{"compound": "monoclinic Bi3InSn2Se8", "space_group": "C2/m", "system": "Mn-on-In substitution, in the growth regime where the defect forms most readily", "method": "r2SCAN+rVV10 with HSE06 band edges", "remark": "further charges may be stable", "formation energy with the Fermi level at midgap [eV]": 0.51}
{"compound": "chalcopyrite CdGeAs2", "space_group": "I-42d", "system": "Ge vacancy", "method": "hybrid DFT (HSE06)", "(+2/0) thermodynamic transition level above the valence band edge [eV]": 0.04, "(+2/0) thermodynamic transition level below the conduction band edge [eV]": 0.48}
{"compound": "tetragonal CaLaZn", "space_group": "I4mm", "method": "DFT (r2SCAN)", "net magnetization [μB/atom]": 0.00}
{"compound": "monoclinic Cs8Au3Br4", "space_group": "C2/m", "method": "r2SCAN+rVV10", "electron m* (∥ b) [m0]": 0.40, "electron effective mass along a [m0]": 1.8}
{"compound": "CaAuP", "space_group": "P63/mmc", "method": "HSE06 + spin-orbit coupling", "Seebeck coefficient at zero doping and T = 300 K [uV/K]": -89, "Seebeck coefficient at zero doping and T = 600 K [uV/K]": -77, "Seebeck coefficient at zero doping and T = 900 K [uV/K]": -42}
{"compound": "orthorhombic barium sulphate (BaSO4)", "space_group": "Pnma", "system": "Y-on-Ba substitution, in the growth regime where the defect forms most readily", "method": "r2SCAN with HSE06 band edges", "E_f(q = +1, EF = E_VBM) [eV]": -2.55, "E_f(q = -1, EF = E_VBM) [eV]": 7.28, "E_f(q = -3, EF = E_VBM) [eV]": 18.94}
{"compound": "monoclinic BiInS2", "space_group": "C2/c", "method": "r2SCAN + spin-orbit coupling", "remark": "The undoped crystal's own electrons and holes change the coefficient by 10 μV/K or more up to 10²¹ per cm³ at 300 K, up to 10²¹ at 600 K and up to 10²¹ at 900 K, and the second set's often at heavier doping and lower temperature too. Those values, of which some even have their sign reversed, hang on the overlap, and on giving electrons and holes the same relaxation time. r2SCAN can close a real gap. HSE06 gives these bands no gap", "Seebeck coefficient S of the undoped material in its most conductive direction at 900 K [uV/K]": -4}
{"compound": "wurtzite zinc monoxide", "system": "vanadium-on-Zn substitution, in the growth regime where the defect forms most readily", "method": "r2SCAN with HSE06 band edges", "remark": "further charges may be stable", "E_f(q = +1, EF = E_VBM) [eV]": -1.82}